Calculated properties

According to r2SCAN, MoCs₂OF₅ [I4mm] (under biaxial strain of -2.4% in the (001) plane) has a lowest Γ-point phonon frequency excluding acoustic modes (imaginary reported as negative) of 59.65 cm-1. At the SevenNet-0 (machine-learned potential) level, YZrPb [P4/nmm] shows a lowest Γ-point phonon frequency excluding acoustic modes (imaginary reported as negative) of 45.49 cm-1. At the SOGGA level, InIrFeZr [F-43m] shows a lowest Γ-point phonon frequency excluding acoustic modes (imaginary reported as negative) of 176.6 cm-1. According to PBEsol, Ga₂AlNAs₂ [Imm2] has a lowest Γ-point phonon frequency excluding acoustic modes (imaginary reported as negative) of 63.24 cm-1. At the r2SCAN level, Cd3HgSb4As4 [R3m] (+4.5% biaxial strain in the (0001) plane, other dimensions held) shows a lowest Γ-point phonon frequency excluding acoustic modes (imaginary reported as negative) of 29.74 cm-1. According to PET-MAD-S 1.6 (machine-learned potential), Al6N2P3As [P3m1] has a lowest Γ-point phonon frequency excluding acoustic modes (imaginary reported as negative) of 60.41 cm-1. According to optPBE-vdW, SnIn [P4/mmm] (under uniaxial strain of -1% in the [100] direction) (remark: doubtful: the k-mesh, or the interpolation on it, may be too coarse) has a lowest Γ-point phonon frequency excluding acoustic modes (imaginary reported as negative) of 24.18 cm-1. According to r2SCAN, LaNa₂CsCl₆ [R3] (in the CsNa₂YCl₆ lattice) has a lowest Γ-point phonon frequency excluding acoustic modes (imaginary reported as negative) of 44.34 cm-1, an average ε∞ of 2.625, a long-wavelength index of refraction (isotropic average) of 1.620 and a Δn (ne − no) of -0.014. At the PBEsol level, Al₂CuZnLi₄ [Cmmm] shows a lowest Γ-point phonon frequency excluding acoustic modes (imaginary reported as negative) of 44.32 cm-1. At the PBEsol level, NbAsP [P4/nmm] shows a lowest Γ-point phonon frequency excluding acoustic modes (imaginary reported as negative) of 119.4 cm-1, a phonon contribution to the basal-plane electrical resistivity at 300 K of 31.47 micro-ohm cm, a phonon contribution to the c-axis resistivity at 300 K of 55.38 micro-ohm cm, an electron-phonon coupling parameter of 0.713 and an electron MFP at 300 K of 3.673 nm. According to SevenNet-l3i5+D3(BJ) (machine-learned potential), ordered Sc₀.₈₇₅Ga₀.₁₂₅N [I4/mmm] has a lowest Γ-point phonon frequency excluding acoustic modes (imaginary reported as negative) of 96.22 cm-1. According to r2SCAN, In₅Mg₃Ni₄ [P-43m] has a lowest Γ-point phonon frequency excluding acoustic modes (imaginary reported as negative) of 84.59 cm-1. According to PET-OMAD-S (machine-learned potential), AlIn₄P₄As [Imm2] (under biaxial strain of +1.5% in the (010) plane) has a lowest Γ-point phonon frequency excluding acoustic modes (imaginary reported as negative) of 49.87 cm-1. At the MACE-MPA-0 (machine-learned potential) level, Al₅N₂P₂As [R3m] shows a lowest Γ-point phonon frequency excluding acoustic modes (imaginary reported as negative) of 53.96 cm-1. According to MACE-MPA-0 (machine-learned potential), AlRuSr₂O₆ [Fm-3m] (under biaxial strain of +1.5% in the (001) plane) (remark: not the ground state) has a lowest Γ-point phonon frequency excluding acoustic modes (imaginary reported as negative) of -52.95 cm-1. At the PBEsol level, ordered Cd₀.₂₅Zn₀.₇₅Se [R3m] (under biaxial strain of +1.2% in the (11-20) plane) shows a lowest Γ-point phonon frequency excluding acoustic modes (imaginary reported as negative) of 34.02 cm-1. According to PET-OMAD-S (machine-learned potential), CsRbV2N4 [F-43m] has a lowest Γ-point phonon frequency excluding acoustic modes (imaginary reported as negative) of 26.66 cm-1. According to r2SCAN, NiIr₂Zr [P4/mmm] has a lowest Γ-point phonon frequency excluding acoustic modes (imaginary reported as negative) of 134.6 cm-1, a phonon contribution to the basal-plane electrical resistivity at 300 K of 11.67 micro-ohm cm, a phonon contribution to the c-axis resistivity at 300 K of 15.17 micro-ohm cm, an electron-phonon coupling parameter of 0.310 and an electron MFP at 300 K of 8.998 nm. According to PBEsol, SnAl₃Co₄ [P4/mmm] has a lowest Γ-point phonon frequency excluding acoustic modes (imaginary reported as negative) of 92.60 cm-1. According to vdW-DF3-opt1, PtSr₂H₄ [I4/mmm] (under biaxial strain of +1% in the (001) plane) has a lowest Γ-point phonon frequency excluding acoustic modes (imaginary reported as negative) of 85.23 cm-1. At the BEEF-vdW level, SnPd₂Li [Fm-3m] shows a lowest Γ-point phonon frequency excluding acoustic modes (imaginary reported as negative) of 109.8 cm-1. At the r²SCAN+D3(BJ) level, TiPt2S3Se3 [Cm] shows a lowest Γ-point phonon frequency excluding acoustic modes (imaginary reported as negative) of 37.71 cm-1. At the r2SCAN level, Ga₄In₃P₆As [R3m] (biaxially strained by +3% in the (0001) plane, cell otherwise fixed) shows a lowest Γ-point phonon frequency excluding acoustic modes (imaginary reported as negative) of 36.53 cm-1. According to PBEsol, ordered Hf₀.₅Ti₀.₅N [P-3m1] has a lowest Γ-point phonon frequency excluding acoustic modes (imaginary reported as negative) of 103.6 cm-1, a phonon contribution to the basal-plane electrical resistivity at 300 K of 32.07 micro-ohm cm, a phonon contribution to the c-axis resistivity at 300 K of 9.161 micro-ohm cm, an electron-phonon coupling parameter of 0.395 and an electron MFP at 300 K of 7.542 nm. At the HSE12 level, Pt₂W [Immm] (under biaxial strain of +2% in the (001) plane) shows a lowest Γ-point phonon frequency excluding acoustic modes (imaginary reported as negative) of 102.3 cm-1. At the PET-OMat-S (machine-learned potential) level, Ga3SnCN3 [Pm] shows a lowest Γ-point phonon frequency excluding acoustic modes (imaginary reported as negative) of 114.0 cm-1. According to r2SCAN, Ga₅Hf [Cmmm] has a lowest Γ-point phonon frequency excluding acoustic modes (imaginary reported as negative) of 42.75 cm-1. At the PET-MAD-S 1.6 (machine-learned potential) level, AlAu₂ [Cmmm] shows a lowest Γ-point phonon frequency excluding acoustic modes (imaginary reported as negative) of -51.62 cm-1. According to HSE06+D3(BJ), TaF4 [I4/mmm] (-2% biaxial strain in the (001) plane) has a lowest Γ-point phonon frequency excluding acoustic modes (imaginary reported as negative) of 98.91 cm-1. According to PBEsol, NaCl₂ [I4/mmm] has a lowest Γ-point phonon frequency excluding acoustic modes (imaginary reported as negative) of 34.36 cm-1, an average ε∞ of 2.942, a long-wavelength index of refraction (isotropic average) of 1.715 and a Δn (ne − no) of 0.572. At the PBEsol level, SnPb₂CaTe₄ [P4/mmm] shows a lowest Γ-point phonon frequency excluding acoustic modes (imaginary reported as negative) of 23.64 cm-1. According to MACE-MPA-0 (machine-learned potential), V₂Ti₂GeSi [P4mm] has a lowest Γ-point phonon frequency excluding acoustic modes (imaginary reported as negative) of 133.7 cm-1.